formula  symmetry  case  theory  remark  result  observed
VW2B2  P4/mbm, #127  Ga_B defect, 1/12 substitution  HSE  -  energy of substitution 3.27 eV  -
SnPtS2Te2  P3m1, #156  Cl_S defect (site 1 of 2), 1/8 substitution  r2SCAN+D3(BJ)  -  lattice constant a 3.866 angstrom; lattice constant c 11.83 angstrom; mean dopant-site bond length (CN = 3) 2.812 angstrom; atomic volume change ΔΩ/Ω0 1.003 %  -
LiCuGa2Se4  I-42m, #121  Te_Se defect, x_Te = 2.78%  GGA-PBEsol  -  calculated maximum gap around the Fermi energy 0.471 eV; calculated gap between the highest occupied and lowest unoccupied levels 0.471 eV  -
Cr3AgO8  P-1, #2  V_Cr[0] defect (6-fold site), periodic cell with 36 atoms  PBEsol+DMFT  -  largest screened d-shell local moment in the paramagnetic phase 2.761 μB; maximum instantaneous local moment of a d shell 2.985 μB  -
FeAl  Imma  (001) surface, 16.3 Å film  MS-PBEl  -  magnetic moment per atom 1.07 μB per atom  -
Sr2Mg2Zn3CuSi4  Cm, #8  -  GGA-PBEsol  -  theoretical density 4.331 g/cm^3; average distance from each atom to its closest neighbor 2.593 angstrom; lattice constant a 16.76 angstrom; length of lattice vector b 4.175 angstrom; lattice constant c 7.238 angstrom; angle β between the conventional lattice vectors a and c 115.6 °  -
TiV2Sn  P42/mmc, #131  Sn_Ti[0] defect, periodic cell with 32 atoms  OFR2  -  density of states within about 0.4 eV of the Fermi energy 1.185 states/eV per atom  -
PdAu12Ag3  P4/mmm  neutral Ag vacancy (site 1 of 2), 32-atom cell  r²SCAN  -  mean outward displacement of first-shell atoms from the defect site -0.045 angstrom; maximum host-atom displacement 0.070 angstrom  -
Zr2TiMo3N6  P312, #149  S_N defect, 1/18 substitution  LDA  doubtful: the cells may differ in a second way, such as a distortion that only some of them made, so their differences needn't come from the stated change  density of states within about 0.4 eV of the Fermi energy 0.352 states/eV per atom  -
ScInGaN3  P-3m1  Ti substituting for Sc, 1 in 8  PET-OMat-S (machine-learned potential)  -  energy of substitution 0.87 eV  -
Ti2Mo3Si4  P21/c, #14  -  HISS  -  density of states within about 0.4 eV of the Fermi energy 0.446 states/eV per atom  -
Ni5Si (10-10)  P-62m, #189  14.7 Å slab  GGA-PBEsol  -  E_surf 2.75 J m-2  -
Mg3CdZn3O7  Cm, #8  V_Mg[0] defect (site 3 of 3), periodic cell with 28 atoms  r²SCAN  -  mean outward displacement of first-shell atoms from the defect site 0.343 angstrom; maximum host-atom displacement 0.386 angstrom  -
TiAu2 (101)  I4/mmm, #139  9.5 Å slab  r²SCAN  -  electron work function 4.88 eV  -
Ba3Au3Ag2  Cmcm  -  GGA-PBEsol  -  average volume per atom 27.8 Å³/atom  -
trirutile MgBi2O6  -  Fe_Bi defect, 1/8 substitution  HSE  -  calculated maximum gap around the Fermi energy 0.984 eV; calculated gap between the highest occupied and lowest unoccupied levels 0.984 eV; net spin magnetization integrated over the cell 3 μB; max. atomic spin moment ms 2.826 μB  undoped MgBi2O6 (P42/mnm): optical gap 1.61 eV (diffuse reflectance)
MnNiS4  -  2D sheet  HSE  doubtful  electron affinity 5.21 eV  -
BiVO4 (010)  Pbcn, #60  17.8 Å slab  r2SCAN+rVV10  -  valence band maximum below the vacuum level 7.65 eV  -
ordered InTe0.5Se0.5  Cm, #8  2D sheet, layer count 1  r2SCAN+D3(BJ)  -  cleavage energy Ecl 0.33 J m-2  -
Cu2Ge (001)  P4/nmm, #129  11.9 Å slab  rMS-RPBEl  doubtful: it includes the strain energy of another functional's geometry  E_surf 0.84 J m-2  -
YSeF  Pnma, #62  H_i[0] defect, periodic cell with 24 atoms  OFR2  -  calculated maximum gap around the Fermi energy 0.932 eV; calculated gap between the highest occupied and lowest unoccupied levels 0.136 eV  -
ScNbCo2Sb2  Pmn21  (010) surface, 8.4 Å film  r²SCAN  -  valence band maximum below the vacuum level 4.36 eV  -
Co3Cu  R-3m  (11-20) surface, 4.9 Å film  HISS  doubtful: the cells may be in different spin or electronic states, so their differences needn't come from the stated change  density of states within about 0.2 eV of the Fermi energy 0.279 states/eV per atom; near-EF spin polarization 13.06 %; max. atomic spin moment ms 2.305 μB  -
KBiSe2  R3m  (11-20) surface, 4.2 Å film  HSE  -  valence band maximum below the vacuum level 5.08 eV  -